With HSE, we obtain for Sn4CdTe5 (space group I4) an electronic density of states near the Fermi level (within about 0.2 eV) of 0.082 states/eV per atom.
With r2SCAN+D3(BJ)-ATM+SOC, we obtain for aluminum at the silicon position (9-fold site) in Zr5Si3 (space group Fmmm) (site fraction 1/12) an energy of substitution of 1.46 eV.
Calculations on a (010)-oriented Zn4MgSe4Te surface (space group Imm2) (film 4.1 angstroms in thickness) with LDA yield an ionization potential of 5.77 eV.
Calculations on neutral tellurium on the vanadium site in V2Te3 (space group R-3c) (simulation box of 30 atoms) with GGA-PBEsol yield an average outward displacement of the defect's nearest neighbors of 0.230 Å and a displacement d_max of the most displaced host atom of 0.397 Å.
With GGA-PBEsol, we obtain for sulfur at the oxygen position (5-fold site) in Ta2Ba4O9 (space group P63/m) (site fraction 1/18) an energy of substitution of 2.99 eV.
With HSE, we obtain for a (111)-oriented CrSc2H6 surface (space group Fm-3m) (film 7.5 angstroms in thickness) a geometric slab thickness excluding atomic radii of 5.733 Å and a shortest interatomic distance of 1.683 Å.
Calculations on a (100)-oriented GaIn2As2Sb surface (space group I-4m2) (film 10.7 angstroms in thickness) with vdW-DF2 (remark: doubtful: it includes the strain energy of another functional's geometry) yield a specific surface energy of 0.40 J/m^2.
With GGA-PBEsol, we obtain for a neutral vacant potassium site (18-fold site) in Au3K3As2 (space group R-3m) (32-atom supercell, elemental reference states) a ΔE_f of 1.86 eV.